At the optB88-vdW//r²SCAN+rVV10 level, the reaction [C6H6N]* + InMe3 → Me* + [C6H6N]InMe2 (InMe3 = trimethylindium) at a full inhibitor layer of aniline (bound by aniline + OH* → C6H6N* + H2O; 4.2 per nm²), less one molecule per cell, on amorphous HfO2 with 6.7 OH per 100 Å² of surface (1.19 nm² cell) (remark: not checked against measurements; one patch of a glass that a learned potential made) shows an overall reaction energy, separated reactants to separated products of 1.14 eV.